{"compound": "Na3LaU2N6", "space_group": "C2/m, No. 12", "method": "r2SCAN shifted to the HSE06 gap", "refractive index extrapolated to infinite wavelength": 2.47, "ε_inf": 6.12, "refractive index at 589 nm": 2.66, "birefringence in the long-wavelength limit": 0.543, "Δn(589 nm)": 0.641, "optical absorption edge at 1 μm⁻¹ (direct transitions only) [eV]": 2.73}
{"compound": "BaCuCoF6", "space_group": "C2", "method": "r2SCAN+U shifted to the HSE06 gap", "refractive index extrapolated to infinite wavelength": 1.49, "ε_inf": 2.22, "refractive index at 589 nm": 1.50, "birefringence in the long-wavelength limit": 0.035, "Δn(589 nm)": 0.040, "Abbe value": 48}